Computed values

| formula | symmetry | case | method | true tensile stress (at 1% tensile strain) [GPa] | true tensile stress (at 2.5% tensile strain) [GPa] | true tensile stress (at 5% tensile strain) [GPa] | true tensile stress (at 7.5% tensile strain) [GPa] | true tensile stress (at 8.8% tensile strain) [GPa] | true tensile stress (at 10% tensile strain) [GPa] |
|---|---|---|---|---|---|---|---|---|---|
| Ru (ruthenium) | P63/mmc, #194 | ordered alloy with V substituting for 1 of 16 Ru atoms, neutral Ru15V supercell, space group P-6m2, uniaxial tension along [0001], all other stress components relaxed | r²SCAN | 5.60 | 13.4 | 25.0 | 34.5 | 38.4 | 41.3 |